First-principles data

With RPBE ΔSCF on r2SCAN+rVV10 geometries, we obtain for an S atom (in F2S; bonded to 2 F, and to Ni of the surface) of reacted SF4 (split into F2S (on Ni) and 2 × F (on Si)) on clean NiSi(010) surface (indexed in Pnma with b as the shortest axis) (coverage 0.89 per nm²) (remark: its lab check passed, but had no case like this; the thin slab distorts; the surface is metastable, as it has a lower form; other products may be lower) a BE(S 2p3/2) relative to the Fermi edge with single-line experimental calibration of 164.77 eV.

With r²SCAN, we obtain for an O atom (bonded to 3 In and 1 Ga at 2.01 to 2.38 Å) in amorphous mixed oxide of indium, gallium and zinc in the atomic proportions 10:1:1 (defect-free, quenched sample 7) (remark: such values missed their lab check; a learned potential made the glass) a C_Q(¹⁷O) of -2.74 MHz and a quadrupole asymmetry parameter η of 0.21.

With r2SCAN+rVV10, we obtain for the ligand transfer F* + NbCl5 → Cl* + NbFCl4, which hands Cl to a top Zr atom (originally bonded to 5 F and 3 O) on fluorinated ($\bar{1}$11) facet of m-ZrO$_2$ carrying 18.0 F per square nanometre (1.33 nm² cell) (remark: other bonds change too; the product has a lower form; the starting site has a lower form; the surface is metastable, as it has a lower form) a ZPE(separated products) − ZPE(separated reactants) of 0.00 eV.

With r2SCAN+rVV10, we obtain for one HF molecule in SiOₓ (amorphous, x = 1.75, cell formula Si$_{40}$O$_{70}$) (at one cell's bottleneck, in a ring of 8 Si and 7 O atoms, centred 2.48 Å from the nearest atom of the undisturbed glass, closest contact H to O 1.66 Å, at the transition state) (remark: the glass is a bond-switching model) a highest harmonic frequency from the guest-only partial Hessian of 3630 cm⁻¹, a harmonic wavenumber ν̃ of the 2nd highest guest mode in a rigid glass matrix of 740 cm⁻¹, a harmonic wavenumber ν̃ of the 3rd highest guest mode in a rigid glass matrix of 590 cm⁻¹, a 4th highest guest harmonic frequency in the frozen-host approximation of 240 cm⁻¹ and a 5th highest guest harmonic frequency in the frozen-host approximation of 120 cm⁻¹.

With PBEsol ΔSCF on r2SCAN+rVV10 geometries, we obtain for a surface Sn atom (bonded to 5 O, and to F of the adsorbate; 1.5 Å below the adsorbate-free surface's top heavy atom) beside reacted MoF6 (split into F5Mo (on O and Sn) and F (on Sn)) on bare (110) surface of rutile SnO$_2$ (coverage 0.78 per nm²) (remark: its lab check passed, but had no case like this; its calibration, in a metal, may not carry over; other products may be lower; less sure, as electrons probably drifted into a level that the hole pulls down) a Sn 3d5/2 core ionization energy (relative to the vacuum level of the surface with no adsorbate, calibrated using one experimental peak) of 493.22 eV.

Calculations on the reaction O(g) → O(surface) on diamond(111), with one H on each top C atom, after adsorbing 9.1 O per nm² (0.88 nm² cell) with RPBE//r2SCAN+rVV10 (remark: r2SCAN+rVV10 missed its lab check on metals) yield a mean energy of reaction for building up this coverage from zero of -4.24 eV.

With r2SCAN ΔSCF, we obtain for an O atom (neighbours Zn at 1.90 Å (which has 4 O), Zn at 2.01 Å (4 O), Zn at 2.02 Å (4 O), In at 2.08 Å (5 O); 2.39 Å from the defect) at an O vacancy (charge +2; the missing O was bonded to 2 In and 2 Zn; nearest metals Zn at 2.1 Å, Zn at 2.5 Å, In at 2.5 Å, Zn at 2.9 Å and In at 2.9 Å) in indium zinc oxide (amorphous, 1 In per 3 Zn) (remark: not checked against measurements; a learned potential made the glass; includes a lasting rearrangement of the glass; without the cell's charged background, about 0.2 eV higher per unit of positive charge) an O 1s core-level shift (CLS) from the mean O binding energy in the pristine film of 0.49 eV.

Calculations on the reaction SiH3Cl* → SiH3* + Cl* on Si-terminated CoSi2(111) precovered with 5.4 Co per nm² (1.12 nm² cell) with r2SCAN+rVV10//rev-vdW-DF2 (remark: the same calculation in rev-vdW-DF2 missed its lab check on clean surfaces' barriers; the barrier may be too low, as DFT didn't follow the whole path) yield a transition-state energy referenced to the vapour-phase reactant of -1.98 eV.

Calculations on a Zn atom (bonded to 4 O; to 5 O without the defect; 3.43 Å from the defect) at an O vacancy holding one H (charge +1; as H on metal; the missing O was bonded to 2 In and 1 Zn; nearest metals Zn at 2.0 Å, In at 2.1 Å, In at 2.5 Å, Zn at 2.8 Å and Zn at 3.2 Å) in amorphous In-Zn oxide (In:Zn = 1:5) with LAK on r2SCAN geometries (remark: such values missed their lab check; a learned potential made the glass; the sign means little, as η is near 1) yield a QCC C_Q for Zn-67 of -16.5 MHz.

With TASK, we obtain for an O vacancy with added H near the interface of SiO2 on the polar faces of GaN (1.4 Å into the amorphous SiO2 from interface 2, the N face, (000-1), of GaN against SiO2) (remark: one site in one model; one charge is only metastable; the passivant doesn't stay bonded at the defect; its depth differs with its charge; the same calculation in HSE06 missed its lab check) an E(+1/-1) − E$_V$, with E$_V$ of GaN of 3.13 eV.

With DFT-LDA, we obtain for an SnS-type monolayer of Sn$_2$SSe (Sn and S above, Sn and Se below) (uniform polarization reversal at fixed lattice) (remark: not checked against measurements) a transition barrier between opposite polarization states of 6.73 meV per 4-atom cell.

Calculations on the reaction Rh(MeCp)(chd)* → Rh(cyclo[C(CH2)CHCHCHCH])(chd)* + H* on Rh(111) precovered with 10.2 H per nm² (1.57 nm² cell, chd: 1,3-cyclohexadiene) with harmonic transition-state theory on optB88-vdW//rev-vdW-DF2 (remark: the same calculation in rev-vdW-DF2 missed its lab check on clean surfaces' barriers; may be too fast, as any rise to the separated fragments isn't counted) yield a base-10 logarithm of the forward reaction rate constant in s⁻¹ at 200 °C of 8.1, a base-10 logarithm of the forward reaction rate constant in s⁻¹ at 300 °C of 8.9 and a base-10 logarithm of the forward reaction rate constant in s⁻¹ at 400 °C of 9.5.